Simulation summary

## In2GaTe3 (space group I4/mmm), (110) surface, 12.1 Å film
r²SCAN results
calculated band gap Eg: 0.0 eV

## Sn3Si2GeN8 (space group Cm)
GW (G0W0 from PBEsol) results
calculated band gap Eg: 2.2 eV

## Sc2PtRh7In6 (space group Pm)
HSEsol results
calculated band gap Eg: 0.0 eV

## MgCd4O5, (001) film, about 9 Å thick
HSE results
calculated band gap Eg: 1.6 eV